At the r2SCAN meta-GGA level, TaPd12In3 in P4/mmm shows a states at the Fermi level per eV per atom of its element (Ta 5d) of 0.26, a states at the Fermi level per eV per atom of its element (Pd 4d) of 0.29, a states at the Fermi level per eV per atom of its element (In 5s) of 0.12 and a states at the Fermi level per eV per atom of its element (In 5p) of 0.15.

At the r2SCAN meta-GGA level, orthorhombic TiVW2 in Immm shows a states at the Fermi level per eV per atom of its element (Ti 3d) of 1.17, a states at the Fermi level per eV per atom of its element (V 3d) of 1.10 and a states at the Fermi level per eV per atom of its element (W 5d) of 0.50.

According to r2SCAN meta-GGA, tetragonal ScRhIn2 in I4/mmm has a states at the Fermi level per eV per atom of its element (Sc 3d) of 0.60, a states at the Fermi level per eV per atom of its element (Rh 4d) of 0.32, a states at the Fermi level per eV per atom of its element (In 5s) of 0.057 and a states at the Fermi level per eV per atom of its element (In 5p) of 0.33.

According to r2SCAN meta-GGA, orthorhombic Ca3Au2Al9 in Immm has a states at the Fermi level per eV per atom of its element (Ca 3d) of 0.43, a states at the Fermi level per eV per atom of its element (Au 5d) of 0.074 and a states at the Fermi level per eV per atom of its element (Al 3p) of 0.26.

At the r2SCAN meta-GGA level, monoclinic La2Pd2Cu3 in C2/m shows a states at the Fermi level per eV per atom of its element (La 5d) of 0.72, a states at the Fermi level per eV per atom of its element (La 4f) of 0.069, a states at the Fermi level per eV per atom of its element (Pd 4d) of 0.12 and a states at the Fermi level per eV per atom of its element (Cu 3d) of 0.081.

According to r2SCAN+rVV10, monoclinic ZrTe3 in P21/m has a states at the Fermi level per eV per atom of its element (Zr 4d) of 0.17, a states at the Fermi level per eV per atom of its element (Te 5s) of 0.016 and a states at the Fermi level per eV per atom of its element (Te 5p) of 0.31.

According to r2SCAN meta-GGA, In4Sn in C2/m has a states at the Fermi level per eV per atom of its element (In 5s) of 0.13, a states at the Fermi level per eV per atom of its element (In 5p) of 0.27, a states at the Fermi level per eV per atom of its element (Sn 5s) of 0.071 and a states at the Fermi level per eV per atom of its element (Sn 5p) of 0.45.

According to r2SCAN meta-GGA, monoclinic ScMnZn11 in C2/m has a states at the Fermi level per eV per atom of its element (Sc 3d) of 0.66, a states at the Fermi level per eV per atom of its element (Mn 3d) of 0.51 and a states at the Fermi level per eV per atom of its element (Zn 3d) of 0.006.